Simulation summary

| formula | space group | method | E_f [eV/atom] |
|---|---|---|---|
| tetragonal Al3 Co4 Ta1 | No. 123 | DFT-LDA | -0.57 |